| Formula | Symmetry | Functional | Highest longitudinal-optic (LO) polar mode frequency [cm^-1] |
|---|---|---|---|
| rhombohedral BiSSbTe2 | R3m | r²SCAN and r²SCAN+rVV10 | 229 |
| ZrSnS3 | Pnma | r²SCAN and r²SCAN+rVV10 | 339 |
| orthorhombic K3LiO7P2 | C2221 | r²SCAN | 1181 |
| Rb7Au5O2 | Immm | r²SCAN | 553 |
| trigonal CF2Ho2 | P-3m1 | r²SCAN | 596 |
| HoAgTe2 | P-421m | r²SCAN and r²SCAN+rVV10 | 169 |
| monoclinic Be2MgTe3 | Cc | r²SCAN and r²SCAN+rVV10 | 470 |
| monoclinic BBaBiO4 | C2/m | r²SCAN | 1355 |
| monoclinic SrMgP2O7 (strontium magnesium pyrophosphate) | P21/c | r²SCAN | 1213 |
| Be(OH)2 | P212121 | r²SCAN | 3621 |
| orthorhombic GaO (gallium monoxide) | Imm2 | r²SCAN | 722 |
| orthorhombic LuScO3 (lutetium scandate) | Pnma | r²SCAN | 711 |